Calculated properties

rev-vdW-DF2 gives an ordered monolayer of the thiol C12H10S (R-SH → RS* + ½ H2, R = biphenyl-4-yl) on pristine Mo(110) (grafting density 3.58 molecules/nm², 1 per simulation cell) an average number of bonds formed with the substrate of 3 per molecule and an average adsorbate–substrate bond length d(S–Mo) of 2.49 Å.